First-principles data

Crystal & Space group & Functional & Remark & Result \\
\hline
cubic Mn-Ag-Al compound Mn₂AgAl & Fm3̄m & DFT (r2SCAN) & the magnetic order is undecided & largest atomic moment 3.98 μB; magnetisation 1.45 T; size of the spin polarisation at Fermi level 30 %; lead of parallel spins over the best other order 1 meV per magnetic atom \\
monoclinic Zn₆Mn₄Mg₂K₃P₉ & Cm & hybrid DFT (HSE06) & - & computed least direct gap 1.42 eV \\